Simulation summary

NbLaO<sub>3</sub> [No. 221] by vdW-DF-cx => density of electronic states g(E) within roughly 0.2 eV on either side of the Fermi level 0.498 states/eV per atom, VRH shear modulus G 34.20 GPa, VRH-averaged elastic modulus E 97.06 GPa, single-crystal elastic constant C11 367.9 GPa, single-crystal elastic constant C12 115.0 GPa, single-crystal elastic constant C44 8.11 GPa
Ga (elemental gallium) [No. 64], +2% uniaxial deformation along [010] by r2SCAN meta-GGA => density of electronic states g(E) within roughly 0.2 eV on either side of the Fermi level 0.149 states/eV per atom, energy relative to the unstrained structure 3.012 meV/atom, uniaxial stress (tension positive) 2.663 GPa
Bi<sub>2</sub>Sr [No. 63], in the CaBi<sub>2</sub> lattice by DFT (PBEsol) (remark: doubtful) => density of electronic states g(E) within roughly 0.2 eV on either side of the Fermi level 0.374 states/eV per atom
Co<sub>3</sub>Fe [No. 123] by vdW-DF2 => density of electronic states g(E) within roughly 0.2 eV on either side of the Fermi level 1.011 states/eV per atom, average Fermi velocity 3.223 10⁵ m/s, spin polarisation of the electronic states near the Fermi level -65.23 %, largest atomic spin magnetic moment 2.444 Bohr magnetons
PdAg3 [Cmmm] by DFT (PBE) => density of electronic states g(E) within roughly 0.2 eV on either side of the Fermi level 0.297 states/eV per atom, average Fermi velocity 9.049 10⁵ m/s
tetragonal molybdenum(IV) oxide by r2SCAN meta-GGA => density of electronic states g(E) within roughly 0.2 eV on either side of the Fermi level 0.197 states/eV per atom, spin polarisation of the electronic states near the Fermi level 99.99 %, largest atomic spin magnetic moment 1.853 Bohr magnetons
NiPd<sub>2</sub>MoGe<sub>2</sub> [No. 115] by DFT (PBE) => density of electronic states g(E) within roughly 0.2 eV on either side of the Fermi level 1.026 states/eV per atom
SnCu<sub>6</sub>Ge [No. 25], +1% uniaxial deformation along [001] by DFT (PBE) => density of electronic states g(E) within roughly 0.2 eV on either side of the Fermi level 0.281 states/eV per atom, uniaxial stress (tension positive) 0.666 GPa
Rh<sub>3</sub>MnB<sub>2</sub>C<sub>2</sub> [No. 187], uniaxial [0001] strain of +2.4%, laterally clamped by DFT-LDA => density of electronic states g(E) within roughly 0.2 eV on either side of the Fermi level 0.301 states/eV per atom, energy relative to the unstrained structure 4.795 meV/atom, uniaxial stress (tension positive) 7.664 GPa
ZrSeTe [No. 186] by vdW-DF-cx (remark: doubtful) => density of electronic states g(E) within roughly 0.2 eV on either side of the Fermi level 0.199 states/eV per atom
Ni<sub>2</sub>GeSi [No. 26], -1% uniaxial deformation along [010] by DFT-LDA => density of electronic states g(E) within roughly 0.2 eV on either side of the Fermi level 0.265 states/eV per atom
MnAu2 [I4/mmm], at 15 GPa by DFT-LDA => density of electronic states g(E) within roughly 0.2 eV on either side of the Fermi level 0.319 states/eV per atom, average Fermi velocity 7.619 10⁵ m/s, spin polarisation of the electronic states near the Fermi level -2.96 %, largest atomic spin magnetic moment 3.641 Bohr magnetons [measured: MnAu2 (tetragonal, I4/mmm) at ambient pressure: ordered moment = 3.04 μB (for Mn, 290 K)]